gallium(III) phosphide, +1% uniaxial deformation along [110]
functional: PBE+D3
hole mass (harmonic mean over directions): 0.214 m_e
energy relative to the unstrained cell: 0.801 meV/atom
uniaxial stress, positive in tension: 1.306 GPa
experiment: unstrained GaP (F-43m): hole mass = 0.67 m_e (300 K)

Ge5Si3 (P3m1, no. 156)
functional: Tersoff (force field)
volume: 21.6 Å³ per atom

lanthanum trifluoride (Pm-3m, no. 221)
functional: GGA-PBE
density: 3.165 g/cm³
mean distance to the nearest neighbour: 2.342 Å
lattice constant a: 4.684 Å
mean distance from the La site to its 6 nearest neighbours: 2.342 Å
experiment: LaF3 (P-3c1): density = 5.9 g/cm³ (293 K)

ScGaN2 (P3m1)
functional: r²SCAN
volume: 13.0 Å³ per atom

Ti2NbN3 (P-3m1), +2.4% biaxial strain in the (0001) plane, other dimensions held
functional: GGA-PBE
mean distance to the nearest neighbour: 2.173 Å
shortest distance from N to its first shell of neighbours: 2.156 Å
longest distance from N to its first shell of neighbours: 2.232 Å

hcp Mg (P63/mmc), +1% biaxial strain in the (0001) plane
functional: PET-OMAD-S (machine-learned potential)
remark: without LO-TO splitting
top optical phonon: 250 cm⁻¹
experiment: unstrained Mg (hcp, P63/mmc): highest zone-centre phonon = 7.23 THz (290 K, Γ3+ mode, from force-constant fit to measured phonon data)

Cd2C (Fm-3m, no. 225)
functional: GGA-PBEsol
volume: 16.0 Å³ per atom

TiAlO3 (R3c, no. 161)
functional: HSE06
largest spin moment on one atom: 0.917 μB

PdRuSi2 (P21/m, no. 11), +2% biaxial strain parallel to (001)
functional: GGA-PBE
longest distance from Si to its first shell of neighbours: 3.185 Å
strain normal to the (001) plane: -1.527 %

PbZnSSe (R3m, no. 160), at the lattice parameters of CdZnSSe
functional: GLLB-SC
mean electron mass: 0.42 electron masses

W4S3Se5 (P3m1, no. 156), P3m1 ordering, 10% unlike pairs
functional: PET-OMAD-S+D3(BJ) (machine-learned potential)
energy relative to the P3m1 order with 30% unlike pairs: 5.040 meV/atom

Sn4SiC3 (P3m1)
functional: r²SCAN
computed band gap: 0.00 eV